Computed values

Within SevenNet-0 (machine-learned potential), $\mathrm{Ga_{Sn}}$ (site 3 of 5) in Sn$_{5}$Ge$_{4}$Si in Cm, monoclinic (1 in 15) is found to have a substitution energy E$_{sub}$ of -0.14 eV.